DFT results

Formula; Space group; Method; Result
AuRb2Sb; Cmcm; HSE06; "HSE06 bulk modulus 16 GPa; shear modulus calculated with the HSE06 hybrid functional 6 GPa; HSE06 Young's modulus 17 GPa"
sodium thiophosphate; P-43m; HSE06; heat of formation -1.0 eV/atom